Simulation summary

r2SCAN ΔSCF gives an O atom (of a hydroxyl; neighbours Zn at 1.94 Å (which has 5 O), In at 2.13 Å (4 O); H at 0.977 Å; 0.98 Å from the defect) at interstitial H (charge -1; as a hydroxyl; nearest metals Zn at 2.3 Å, Zn at 2.4 Å, Ga at 2.6 Å, In at 2.6 Å and In at 3.0 Å) in amorphous In-Ga-Zn oxide (In:Ga:Zn = 1:3:2) (remark: a learned potential made the glass; metals trap two of the electrons, and in HSE06 such forms are almost never as stable as charge +1; without the cell's charged background, about 0.2 eV higher per unit of positive charge) a core-electron binding energy shift ΔCEBE of O 1s from the O mean in the defect-free film of 0.24 eV.
r2SCAN predicts that interstitial Li in Ti3SiC2 in P63/mmc has a net Bader charge of lithium of 0.78 e, a Li magnetic moment of 0 μB, a relaxation volume ΔV_rel of 8.9 Å³, a closest Li-Si contact of 2.22 Å and a closest Li-Ti contact of 2.70 Å.
binary-encounter-Bethe (BEB) theory on G0W0 levels//ωB97X-D3(BJ) gives gaseous C2F5COF (name: pentafluoropropionyl fluoride) (remark: not checked against measurements) an electron ionization (EI) cross-section peak energy of 118 eV.
PBEsol (partly with r2SCAN force constants) + T-matrix and Boltzmann transport predicts that a nickel substitutional (NiGe) in diamond-cubic germanium (uncharged defects at 1E20/cm3, 300 K, relaxation-time approx.) (remark: the same calculation in r2SCAN missed its lab check; rough, as its electronic state depends on the k-points; the host's gap nearly or wholly closes in this functional; rough, as an atom is too loosely held to be harmonic; the force constants are rough) has an upper cutoff frequency for 50% of the cumulative phonon thermal conductivity of 2.1 THz and a MFP at the 50% point of the phonon thermal conductivity accumulation function of 63 nm.
r2SCAN on HSE06 geometries gives a zinc–zirconium defect pair (ZnAl–ZrAl) in 2H-aluminum nitride (charge -1, spin 1/2, about Cs symmetry, nucleus: Zn with 4 N at 1.99 to 2.06 Å, part of the defect, 2.87 Å from the atom with the most spin) (remark: the isotropic part lacks core polarization) an isotropic hyperfine coupling constant of ⁶⁷Zn of -1.75 MHz and an axial component (A∥ − A_iso)/2 of the ⁶⁷Zn hyperfine tensor of -0.87 MHz.
PBE0-D3(BJ)//ωB97X-D3(BJ) gives the vapor-phase conversion of MoH(O)2Br and SiH4 into MoH2(O)2 and SiH3Br by exchange of ligands (remark: not checked against measurements) a ΔH of reaction at 298 K of 71.7 kJ/mol.
rev-vdW-DF2 gives H split-off from the Ru(C6H6)(chd) adsorbate, leaving Ru(cyclo[CCHCHCHCHCH])(chd)* and H*, on Ru(0001) precoated with 3.8 CO per square nanometre (1.59 nm² cell, chd: 1,3-cyclohexadiene) (remark: this method missed its lab check on clean surfaces' barriers; an adsorbate's ring lies on the surface, and has nearly left its metal) a reverse barrier referenced to the products adsorbed separately of 3.24 eV.
r2SCAN gives an O atom (bonded to 2 In and 2 Zn; 3.19 Å from the defect) at an O vacancy (charge 0; the missing O was bonded to 1 In, 1 Ga and 1 Zn; nearest metals Ga at 1.7 Å, Zn at 1.9 Å, In at 2.4 Å, Zn at 3.0 Å and Zn at 3.5 Å) in a-InGaZnO (In:Ga:Zn = 4:2:3) (remark: such values missed their lab check; a learned potential made the glass) a ¹⁷O quadrupolar coupling constant C_Q of -2.52 MHz and a quadrupolar asymmetry parameter ηQ of 0.15.